Calculated properties

1. S substituting for Si at the metastable form of the coincidence interface of Si-terminated NiSi2(111) with O-terminated α-quartz SiO2(0001), one solute atom per 0.88 nm², matched at 7:4 surface cells, rotated by 19.1°, SiO2 strained by 2.4% and 2.4%: r²SCAN (remark: this method missed its lab check; an idealized interface, with no sites tried inside the SiO2; the partner has distorted; the clean interface may be only metastable; the two sides sheared, so it depends on the coverage; the fracture surfaces are metastable; the conductor would break within itself first; the bare oxygen-rich face may have a lower form) free-surface minus interface segregation energy per solute atom (Rice-Wang, negative = embrittling), with the solute on the NiSi₂ fracture surface -1.79 eV, solute effect on work of separation, ΔW_sep per unit area, solute on the NiSi₂ cleavage surface -0.33 J m-2
2. cubic boron monophosphide, Zr replacing B, charge +1, Zr relaxed off the site, no free-carrier scattering, 1e20 defects/cm³: r2SCAN + T-matrix and Boltzmann transport (remark: this method missed its lab check on dopants that give free carriers) average phonon-defect scattering rate at 1.5 THz due to the mass difference only 0.27 ns⁻¹, average phonon-defect scattering rate at 2 THz due to the mass difference only 0.98 ns⁻¹, average phonon-defect scattering rate at 3 THz due to the mass difference only 8.0 ns⁻¹, average phonon-defect scattering rate at 4 THz due to the mass difference only 66 ns⁻¹, average phonon-defect scattering rate at 6 THz due to the mass difference only 200 ns⁻¹, average phonon-defect scattering rate at 8 THz due to the mass difference only 81 ns⁻¹
3. W(110) (clean surface), ordered monolayer of the sulfonic acid C4H10O3S (R-SO3H → RSO3* + ½ H2, R = butyl), 3.54 molecules per nm², 1 per cell: rev-vdW-DF2 (remark: not checked against measurements) grafting energy per molecule from the vapour onto the ungrafted surface (favourable when negative) -2.65 eV, monolayer formation energy per unit area from the uncoated surface and the gas (negative if favourable) -9.4 eV/nm², bare-substrate work function 5.11 eV
4. pair of neutral H and Sn atoms in vacuum, lowest electronic state found, classical scattering by the repulsive part of the potential, by centre-of-mass energy: scalar-relativistic ωB97M-V (remark: not checked against measurements) MTCS at 100 eV 1.14 Å², MTCS at 300 eV 0.539 Å², MTCS at 1000 eV 0.200 Å², MTCS at 3000 eV 0.0640 Å²
5. amorphous InGaZn₄O₇ with an amorphous HfO₂ overlayer, O atom (bonded to 3 Hf at 2.05 to 2.43 Å; 4.3 Å into the amorphous HfO2 from the interface) in a stack: HSE06 ΔSCF (remark: atoms' shifts narrowly missed their lab check; one small model of the interface; includes this model's interface dipole) ΔE_B(O 1s) referenced to the average line position inside the a-InGaZn₄O₇ layer -0.93 eV
6. process Mo(NH₂)(OH)(a) → Mo(H₂O)(NH)(a) on a β-Mo₂N(001) slab terminated by Mo/N: optB88-vdW//rev-vdW-DF2 (remark: this method puts whole depositions too far uphill; the program warned about an electronic state) surface reaction energy ΔE, each adsorbate in its own cell 1.60 eV
7. Σ7 (321)[-111] symmetric tilt grain boundary in rock-salt TiN: GGA-PBEsol (remark: not checked against measurements) grain boundary energy per unit area 2.554 J m-2
8. bare (110)-oriented surface of rutile-structured TiO₂, Hf atom (in Cl3Hf; bonded to 3 Cl, and to 3 O of the surface) of the adsorbed product of the step HfCl4 → HfCl3* + Cl*, coverage 0.87 per nm²: PBEsol ΔSCF on r2SCAN+rVV10 geometries (remark: not checked against measurements; the product may have lower forms; less sure for a transition metal in a compound) ΔBE(Hf 4f7/2) vs. gas-phase HfCl₄ (reference Hf bonded to 4 Cl) -1.78 eV